Task: estimate the revPBE+D3(BJ) result for ZnSiO3 (Pnma).
Answer: harmonic average of the effective mass of holes over crystal directions 2.015 m0